Computed values

HSE12s run on germanium ditelluride (001) (#15), 20.1 Å slab finished: computed lowest direct bandgap = 1.005 eV
PBEsol run on AuV (#129), neutral vanadium vacancy, 32-atom host supercell, V-rich regime finished: formation enthalpy = 1.50 eV